Compound, Symmetry, Case, Method, Remark, Highest phonon wavenumber at q = 0 (without LO–TO splitting) [cm⁻¹]
GaAl3N4, "P-4m2, tetragonal", -2.4% (110) biaxial strain, CHGNet 0.3.0 (machine-learned potential), without LO-TO splitting, 741
SnGeSb4Te8, "R-3m, rhombohedral", -, rVV10, without LO-TO splitting, 156